Simulation summary

When Bi-site Ta (TaBi) in rhombohedral dibismuth triselenide is calculated with DD-RSH-CAM, the nearest-neighbour Ta–Se distance, charge state +2 is 2.53 Å and the Ta displacement from the ideal lattice site, charge state +2 is 0.15 Å.
When the gas-phase protolysis Ti(N(CH3)2)2Cl2 + HI → Ti(N(CH3)2)2ClI + HCl is calculated with ωB97M-V//ωB97X-D3(BJ) (remark: this method missed its lab check on activation energies), the activation enthalpy ΔH‡ at 298 K for the singlet pathway from isolated reactants is 44.9 kJ mol⁻¹.
We ran rev-vdW-DF2 on the reaction Ir(C2H4)2(acac)* → Ir(C2H4)(acac)* + C2H4* on Ir(211) precovered with 7.7 CO per nm² (1.82 nm² cell, acac: acetylacetonate) (remark: this method missed its lab check on clean surfaces' barriers; DFT didn't follow the whole path) and found that its energy barrier for the surface reaction from the adsorbed initial state is 1.21 eV and its energy of the activated complex relative to the reactant in the gas phase is 0.28 eV.
When gaseous ScCp2H (name: bis(cyclopentadienyl)hydridoscandium) is calculated with binary-encounter-Bethe (BEB) theory on Hartree-Fock orbitals with an ωB97M-V threshold (remark: not checked against measurements), the Maxwellian electron-impact ionization rate coefficient at Te = 2 eV is 1.3e-15 m³/s, the Maxwellian electron-impact ionization rate coefficient at Te = 3 eV is 8.2e-15 m³/s, the Maxwellian electron-impact ionization rate coefficient at Te = 5 eV is 4.3e-14 m³/s and the Maxwellian electron-impact ionization rate coefficient at Te = 10 eV is 1.9e-13 m³/s.